the gas-phase dissociation SiClBr2I → SiClBr2 + I by CCSD(T)//ωB97X-D3(BJ) (remark: not checked against measurements) -> bond cleavage energy at 0 K 2.97 eV
one Hf adatom on free-standing monolayer 1H-MoS2 with a 21.8° pentagon-heptagon tilt boundary containing Mo-Mo bonds by rev-vdW-DF2 on r²SCAN+rVV10 geometries (remark: the same calculation in r2SCAN+rVV10 missed its lab check) -> depth of the deepest binding site below the free-atom energy (positive if bound) 6.62 eV, transition-state energy for penetration relative to the free atom -4.95 eV, energy at the most stable site relative to an adatom on the pristine sheet -4.00 eV, energy at the top of the pass-through path measured from the adatom state on the pristine monolayer -2.33 eV
hexagonal CdSe, B interstitial (B_i) by r²SCAN+rVV10 -> r_min(B–Se), charge state q = +3 1.98 Å, r_min(B–Se), charge state q = +1 2.10 Å, r_min(B–Se), charge state q = 0 1.88 Å
twofold-coordinated N with a dangling bond (bonded to two Si) near Si3N4/Al0.25Ga0.75N interfaces on polar Al0.25Ga0.75N faces, 3.3 Å into the amorphous Si3N4 from interface 1, the metal face, (0001), of Al0.25Ga0.75N against Si3N4, total charge 0, reaction: N-H + H′2 → N-H′ + HH′ by RPBE (remark: one path at one site in one model; not checked against measurements) -> reactant-state energy measured from the neutral passivated site and a gas-phase H2 molecule at infinite separation 0.84 eV, transition-state energy ETS referenced to the isolated neutral passivated dangling bond and H2(g) 2.45 eV, final-state energy relative to the isolated neutral passivated site and gas-phase H2 0.84 eV
silanol-terminated alpha-quartz SiO2 (0001) surface, 9.7 OH nm⁻², all geminal, etch step (*O)2SiF2 + HCl(g) → (*O)SiClF2 + *OH (HCl breaking the Si-O back bond), 1.44 nm² supercell by ωB97M-V//r²SCAN+rVV10 (remark: r2SCAN+rVV10 missed its lab check on barriers; a higher saddle may lie on the way; the saddle covers only a later part of the step) -> activation energy Ea, referenced to the adsorbed state 1.67 eV, energy of the TS referenced to the separated reactants 1.19 eV
C in-diffusion at Co/Si-terminated CoSi(100), C areal density 1.3 nm⁻², initial state: most stable surface site, final state: most stable subsurface site no deeper than 2.15 Å by r²SCAN+rVV10 + harmonic transition-state theory on rescaled rev-vdW-DF2 geometries and vibrations (remark: not checked against measurements; the slab may have a lower magnetic state) -> log₁₀ rate constant (s⁻¹) at 200 °C 5.3, log₁₀ rate constant (s⁻¹) at 300 °C 6.7, log₁₀ rate constant (s⁻¹) at 400 °C 7.6
rock salt MgO, P substitutional on O (P_O), q = -1 by r²SCAN -> distance of the phosphorus atom from its nominal lattice position 0.00 Å
amorphous In-Zn oxide (In:Zn = 5:1), Zn atom (bonded to 4 O; 2.25 Å from the defect) at interstitial H (charge +1; as a hydroxyl; nearest metals Zn at 2.2 Å, In at 2.5 Å, In at 2.5 Å, Zn at 2.7 Å and In at 2.8 Å) by r²SCAN (remark: such values missed their lab check; a learned potential made the glass; the sign means little, as η is near 1) -> ⁶⁷Zn quadrupolar coupling constant C_Q 19.9 MHz, electric-field-gradient (EFG) asymmetry η 1